Simulation summary

With r²SCAN molecular dynamics, we obtain for the recoil ejection of HfF4 from the surface of rearranged form of amorphous HfO2 with F, then modified (O replaced by 2 F: 2.5 per nm²) (kick along the outward normal to the group HfF4 as a whole with ligands that it shared with its neighbours, which has 1 Hf-F, 1 Hf-O and 3 F-Hf bonds to the surface and whose Hf lies 1.86 Å below the highest atom, 1.19 nm² cell at 0 K, one trajectory after a recoil of 9.157 eV) (remark: may be off, as the trajectory didn't conserve energy well; a learned potential made the glass) a rise in potential energy 20.04 fs into the simulation of 1.43 eV, a rise in potential energy 44.04 fs into the simulation of 3.22 eV, a rise in potential energy 74.04 fs into the simulation of 5.20 eV, a rise in potential energy 116.04 fs into the simulation of 6.24 eV, a rise in potential energy 167.04 fs into the simulation of 6.81 eV and a rise in potential energy 224.04 fs into the simulation of 6.50 eV.